According to r2SCAN, tetragonal Mg2SnSiN4 (I-42m, tetragonal) has a cell parameter a of 4.511 Å, a c of 9.483 Å, a density of 4.327 g/cm^3, a mean nearest-neighbor separation of 1.881 Å, a shortest bond length from N to its first coordination sphere of 1.766 Å and a distance from N to its farthest first-shell neighbor of 1.766 Å.
According to r2SCAN, trigonal VMoN2 (P-3m1, trigonal) has a volume of 9 A^3/atom.
According to r2SCAN, orthorhombic BaMgAl2Si (Imm2, orthorhombic) has a ΔHf of -0.3 eV per atom.
According to LDA, triclinic B6N2P2SbAs (P1, triclinic) (remark: doubtful: it includes the strain energy of another functional's geometry) has a ΔHf of -0.2 eV per atom.
According to rVV10+SOC, trigonal TiV2S4Se2 (P-3m1, trigonal) (at the lattice parameters of TiSn2S4Se2) has a magnetic moment of 0.2 μ_B/atom.
At the AFQMC level, rock-salt BaO (Fm-3m) (at 8 GPa) shows a B0 of 114 GPa. Experimentally, BaO (NaCl type, Fm-3m) at ambient pressure has a bulk modulus of 69 GPa (mean cation polyhedral modulus, equals crystal's by symmetry).
According to PET-OMat-S (machine-learned potential), monoclinic Cu2HgGeSSe3 (Cm, monoclinic) (under 2 GPa) has a volume of 22 A^3/atom.
At the PBEsol level, hexagonal MgIrP (P-6m2, hexagonal) shows an elastic stiffness coefficient c33 of 90.21 GPa, an elastic stiffness coefficient c44 of 25.92 GPa, an isotropically averaged Drude plasma energy of 6.712 eV, an in-plane Drude plasma frequency of 7.603 eV, a free-carrier plasma energy in the c direction of 4.419 eV and a bulk resistivity × MFP, directional mean of 9.347 10⁻¹⁶ Ω m².
According to BEEF-vdW, YRhPdIn (F-43m) has a ΔHf of -0.8 eV per atom.
At the r2SCAN level, orthorhombic InGa2P3 (Cmc21, orthorhombic) (+2.4% isotropic strain within the (100) plane) (remark: without LO-TO splitting) shows an ω_max(Γ) of 362 cm^-1.
According to r2SCAN, rock-salt ZrN (uniaxially strained by +1.2% along [001]) has a ρλ perpendicular to the c-axis of 6.680 10⁻¹⁶ Ω m², a ρλ product along [001] of 6.849 10⁻¹⁶ Ω m², a strain-induced change in total energy of 2.607 meV per atom and a uniaxial stress (tension positive) of 5.639 GPa.
At the LDA level, Ga3B4P7 (I-4m2) (-3% biaxial strain in the (100) plane) shows a calculated band gap of 0.0 eV.
According to HSE06, CaInGeH (P3m1) (remark: without LO-TO splitting) has an ω_max(Γ) of 1171 cm^-1.
At the rev-vdW-DF2 level, tetragonal ScNbSn (P4/nmm, tetragonal) shows a volume of 22 A^3/atom.
According to MS-B86bl, Y2ZrN3 (P-3m1) (at 8 GPa) has a volume of 13 A^3/atom.
According to HSEsol, ZrPtSi2 (R-3m) has an elastic stiffness coefficient c33 of 186.5 GPa, an elastic stiffness coefficient c44 of 78.70 GPa, a ν (Hill average) of 0.325, a polycrystalline P-wave velocity of 5.435 km/s, a transverse acoustic velocity vT in polycrystalline form of 2.765 km/s and a Debye characteristic temperature from elastic data of 366.5 K.
At the PBEsol level, tetragonal HfPt6Ga (P4/mmm, tetragonal) shows a ΔHf of -0.8 eV per atom.
At the PBEsol level, TiAlC2 (P4/mmm) (on the lattice of HfAlC2) shows an electrical resistivity at 300 K of 39 μΩ·cm.
According to HSE06, orthorhombic LaMn2Ge2N (Cmmm, orthorhombic) (+2% isotropic strain within the (001) plane) has a calculated band gap of 0.0 eV.
At the r2SCAN level, tetragonal MgZr3N4 (I4/mmm, tetragonal) shows a volume of 12 A^3/atom.
At the optPBE-vdW level, orthorhombic TaNiAl (Imma, orthorhombic) shows a ΔHf of -0.4 eV per atom.
According to PBEsol, rhombohedral Ga2Al3P2Sb3 (R3m, rhombohedral) (under 3 GPa) has a minimum optical phonon frequency ω_min at the Γ point (imaginary modes negative) of 33.12 cm^-1.
At the r2SCAN level, ScNi4Cu (F-43m) (at 4 GPa) (remark: without LO-TO splitting) shows an ω_max(Γ) of 413 cm^-1.
According to PBEsol, orthorhombic MgCd2Zn3Te6 (Pmm2, orthorhombic) has an orientationally averaged effective hole mass (harmonic average) of 0.227 mₑ, a GH of 17.32 GPa, an isotropic Young's modulus in the Voigt–Reuss–Hill (VRH) scheme of 45.99 GPa, a ν (Hill average) of 0.328 and a polycrystalline P-wave velocity of 3.523 km/s.